compound, case, theory, remark, easier-direction activation barrier for a domain-wall step across the defect [eV], energy barrier for the domain wall to step through the defect in the harder direction [eV], "E_a for domain-wall motion past the defect (overall, easy direction) [eV]", "overall barrier to wall passage through the defect, higher-barrier direction [eV]", "domain-wall motion barrier without the defect, for the same wall area [eV]"
Lu dopant on the Ga sublattice at the (21-30)-plane 180° domain wall in wurtzite GaN, "stepped IDB* (a kink each 2½ cells), propagating through movement of those kinks, net defect charge 0, one defect in each 87 Å² of wall", PBEsol on r2SCAN+rVV10 geometries, not checked against measurements, 0.857, 0.867, 1.192, 1.252, 1.095